Simulation summary

With DD-r²SCAN, we obtain for H in an interstitial position in c-BN (net spin 0 μB at charge +1 and 1 μB at charge 0) (remark: such values missed their lab check) a vertical emission energy for radiative electron capture at charge state +1 of 1.35 eV, a vertical optical transition energy for electron ionization at q = 0 of 3.23 eV, a vertical transition energy for radiative hole capture, initial charge state 0 of 3.45 eV and a Franck-Condon photoionization energy for hole release from charge +1 of 5.33 eV.

With r²SCAN, we obtain for a complex of C replacing Si and Ge replacing Si in β-Si₃N₄ (net spin 1 μB at charge -1 and 0 μB at charge -2) (remark: such energies were too low in their lab check) a vertical emission energy for radiative electron capture at charge state -1 of 0.06 eV, a vertical optical transition energy for electron ionization at q = -2 of 3.20 eV, a vertical transition energy for radiative hole capture, initial charge state -2 of 1.79 eV and a Franck-Condon photoionization energy for hole release from charge -1 of 4.93 eV.

Calculations on Ti replacing B in zinc-blende BAs (net spin 0 μB at charge +1 and 1 μB at charge 0, in a metastable form at charge +1) with HISS (remark: such values missed their lab check) yield a vertical emission energy for radiative electron capture at charge state +1 of 1.85 eV, a vertical optical transition energy for electron ionization at q = 0 of 1.94 eV, a vertical transition energy for radiative hole capture, initial charge state 0 of 0.21 eV and a Franck-Condon photoionization energy for hole release from charge +1 of 0.30 eV.

With HSE, we obtain for Bi on Si's site next to S on Si's site in diamond cubic Si (Fd-3m) (net spin 0 μB at charge +1 and 1 μB at charge 0) (remark: it has rearranged away from the named sites; such energies were too low in their lab check) a vertical emission energy for radiative electron capture at charge state +1 of 0.06 eV, a vertical optical transition energy for electron ionization at q = 0 of 0.13 eV, a vertical transition energy for radiative hole capture, initial charge state 0 of 1.01 eV and a Franck-Condon photoionization energy for hole release from charge +1 of 1.07 eV.

With DD-r²SCAN, we obtain for C on S's site in 2H-MoS2 (P63/mmc) (net spin 0 μB at charge 0 and 1 μB at charge -1) (remark: such values missed their lab check) a vertical emission energy for radiative electron capture at charge state 0 of 0.70 eV, a vertical optical transition energy for electron ionization at q = -1 of 0.94 eV, a vertical transition energy for radiative hole capture, initial charge state -1 of 0.43 eV and a Franck-Condon photoionization energy for hole release from charge 0 of 0.67 eV.

Calculations on Mo replacing Ge in argutite (GeO₂) (net spin 1 μB at charge +1 and 2 μB at charge 0) with HSE (remark: such energies were too low in their lab check) yield a vertical emission energy for radiative electron capture at charge state +1 of 0.46 eV, a vertical optical transition energy for electron ionization at q = 0 of 2.16 eV, a vertical transition energy for radiative hole capture, initial charge state 0 of 1.61 eV and a Franck-Condon photoionization energy for hole release from charge +1 of 3.31 eV.

Calculations on a La-site vacancy in rhombohedral LaAlO₃ (net spin 4 μB at charge +1 and 3 μB at charge 0) with HISS (remark: the spin is unsure; such values missed their lab check) yield a vertical emission energy for radiative electron capture at charge state +1 of 4.08 eV and a Franck-Condon photoionization energy for hole release from charge +1 of 2.08 eV.

Calculations on a complex of Mg replacing Al and H in an interstitial position in corundum (Al₂O₃) (net spin 1 μB at charge -1 and 0 μB at charge -2, in a metastable form at charge -1) with r²SCAN (remark: one charge is never the lowest (negative U); the pair isn't bound at some charges; such energies were too low in their lab check) yield a vertical emission energy for radiative electron capture at charge state -1 of 0.22 eV, a vertical optical transition energy for electron ionization at q = -2 of 5.03 eV, a vertical transition energy for radiative hole capture, initial charge state -2 of 2.12 eV and a Franck-Condon photoionization energy for hole release from charge -1 of 6.93 eV.

With r²SCAN, we obtain for vanadium replacing La in A-La₂O₃ (net spin 0 μB at charge +2 and 1 μB at charge +1) (remark: such energies were too low in their lab check) a vertical emission energy for radiative electron capture at charge state +2 of 0.81 eV and a vertical optical transition energy for electron ionization at q = +1 of 3.29 eV.

Calculations on Rh replacing Ga in GaAs (net spin 0 μB at charge +2 and 1 μB at charge +1) with HSE (remark: one charge would lose its carrier to a band; such energies were too low in their lab check) yield a vertical emission energy for radiative electron capture at charge state +2 of 1.20 eV and a Franck-Condon photoionization energy for hole release from charge +2 of 0.15 eV.

Calculations on a complex of Mg replacing Zn and an In-site vacancy in InGaZnO₄ (P2/m) (with its cations ordered, on the In site with 6 O neighbours at a mean 2.19 Å, net spin 1 μB at charge 0 and 2 μB at charge -1, in a metastable form at charge 0) with HISS (remark: the same atoms are lower as another defect; may be a broken-symmetry spin state; the pair isn't bound at some charges; such values missed their lab check) yield a vertical emission energy for radiative electron capture at charge state 0 of 2.20 eV and a Franck-Condon photoionization energy for hole release from charge 0 of 1.84 eV.

Calculations on As on O's site in wurtzite ZnO (P63mc) (net spin 1 μB at charge 0 and 0 μB at charge -1) with DD-r²SCAN (remark: such values missed their lab check) yield a vertical emission energy for radiative electron capture at charge state 0 of 0.26 eV, a vertical optical transition energy for electron ionization at q = -1 of 1.58 eV, a vertical transition energy for radiative hole capture, initial charge state -1 of 1.77 eV and a Franck-Condon photoionization energy for hole release from charge 0 of 3.09 eV.

Calculations on C replacing O in HfZrO₄ (Pc) (on the O site with 2 Hf + 2 Zr neighbours at a mean 2.19 Å, net spin 0 μB at charge +2 and 1 μB at charge +1, in a metastable form at charge +2) with HSE (remark: one charge is never the lowest (negative U); the host also self-traps holes; such energies were too low in their lab check) yield a vertical transition energy for radiative hole capture, initial charge state +1 of 1.41 eV and a Franck-Condon photoionization energy for hole release from charge +2 of 4.12 eV.

Calculations on a complex of Li replacing Ga and S replacing N in GaN (net spin 2 μB at charge +1 and 1 μB at charge 0) with r²SCAN (remark: one charge would lose its carrier to a band; such energies were too low in their lab check) yield a vertical emission energy for radiative electron capture at charge state +1 of 2.04 eV and a Franck-Condon photoionization energy for hole release from charge +1 of 0.32 eV.

With HISS, we obtain for a complex of Ge replacing Si and a Si antisite on the C site in 4H-SiC (on the hexagonal site of Si and the quasi-cubic site of C, net spin 1 μB at charge +1 and 0 μB at charge 0) (remark: the same atoms are lower as another defect; such values missed their lab check) a vertical emission energy for radiative electron capture at charge state +1 of 2.80 eV, a vertical optical transition energy for electron ionization at q = 0 of 3.60 eV, a vertical transition energy for radiative hole capture, initial charge state 0 of 0.08 eV and a Franck-Condon photoionization energy for hole release from charge +1 of 0.88 eV.

Calculations on Co on Ti's site in anatase TiO2 (I41/amd) (net spin 2 μB at charge +1 and 1 μB at charge 0) with HSE (remark: the same atoms are lower as another defect; such energies were too low in their lab check) yield a vertical emission energy for radiative electron capture at charge state +1 of 1.68 eV.

With HISS, we obtain for Pt replacing Zr in monoclinic ZrO₂ (P2₁/c) (net spin 1 μB at charge +1 and 0 μB at charge 0) (remark: the host also self-traps holes; such values missed their lab check) a vertical transition energy for radiative hole capture, initial charge state 0 of 0.18 eV and a Franck-Condon photoionization energy for hole release from charge +1 of 2.44 eV.

Calculations on Ba on Hf's site next to F on O's site in monoclinic HfO2 (P21/c) (on the O site with 3 Hf neighbours at a mean 2.08 Å, net spin 1 μB at charge 0 and 0 μB at charge -1) with r²SCAN (remark: one charge is never the lowest (negative U); such energies were too low in their lab check) yield a vertical emission energy for radiative electron capture at charge state 0 of 2.43 eV.

Calculations on N on O's site next to a vacancy of O in beta-Ga2O3 (C2/m) (on the O site with 4 Ga neighbours at a mean 2.01 Å and the O site with 3 Ga neighbours at a mean 1.87 Å, net spin 1 μB at charge 0 and 0 μB at charge -1, in a metastable form at charge 0) with r²SCAN (remark: one charge is never the lowest (negative U); the host also self-traps holes; such energies were too low in their lab check) yield a vertical transition energy for radiative hole capture, initial charge state -1 of 0.41 eV and a Franck-Condon photoionization energy for hole release from charge 0 of 2.69 eV.

With HISS, we obtain for Cu replacing Hf in zircon-type HfSiO₄ (net spin 4 μB at charge +1 and 3 μB at charge 0) (remark: the same atoms are lower as another defect; the spin is unsure; a lower electronic state was found; such values missed their lab check) a vertical emission energy for radiative electron capture at charge state +1 of 5.60 eV and a Franck-Condon photoionization energy for hole release from charge +1 of 2.61 eV.

With HSE, we obtain for an Al-vacancy complex in C (Fd3̄m) (net spin 0 μB at charge +1 and 1 μB at charge 0) (remark: such energies were too low in their lab check) a vertical emission energy for radiative electron capture at charge state +1 of 4.48 eV, a vertical optical transition energy for electron ionization at q = 0 of 4.76 eV, a vertical transition energy for radiative hole capture, initial charge state 0 of 0.53 eV and a Franck-Condon photoionization energy for hole release from charge +1 of 0.81 eV.

Calculations on an Y-site vacancy in cubic Y₂O₃ (on the Y site with 6 O neighbours at a mean 2.28 Å, net spin 1 μB at charge 0 and 0 μB at charge -1) with HSE (remark: one charge is never the lowest (negative U); the host also self-traps holes; such energies were too low in their lab check) yield a vertical transition energy for radiative hole capture, initial charge state -1 of 0.55 eV and a Franck-Condon photoionization energy for hole release from charge 0 of 3.66 eV.

With HSE, we obtain for a complex of a substitutional S dopant and a substitutional Sn dopant in Ge (net spin 0 μB at charge +2 and 1 μB at charge +1) (remark: such energies were too low in their lab check) a vertical emission energy for radiative electron capture at charge state +2 of 0.43 eV, a vertical optical transition energy for electron ionization at q = +1 of 0.50 eV, a vertical transition energy for radiative hole capture, initial charge state +1 of 0.29 eV and a Franck-Condon photoionization energy for hole release from charge +2 of 0.36 eV.

Calculations on vanadium replacing Al in AlN (net spin 0 μB at charge +2 and 1 μB at charge +1) with HSE (remark: such energies were too low in their lab check) yield a vertical emission energy for radiative electron capture at charge state +2 of 3.45 eV, a vertical optical transition energy for electron ionization at q = +1 of 5.03 eV, a vertical transition energy for radiative hole capture, initial charge state +1 of 0.56 eV and a Franck-Condon photoionization energy for hole release from charge +2 of 2.14 eV.